First-principles data

## As1 In2 P1 [P-4m2, tetragonal], uniaxial strain ∥ [001]: +1%
GGA-PBE results
mean transverse strain: -0.341 %

## Bi1 Nb1 O8 Si2 [I-4m2, tetragonal], uniaxial strain ∥ [001]: +1.5%
GGA-PBE results
mean transverse strain: -0.476 %

## Co3 Ge2 Se2 [R-3m, rhombohedral], uniaxial strain ∥ [0001]: +2.4%
GGA-PBEsol results
mean transverse strain: -0.629 %

## Pt2 Te3 [R-3m, rhombohedral], uniaxial strain ∥ [0001]: +1.2%
PBE+D3(BJ) results
mean transverse strain: -0.259 %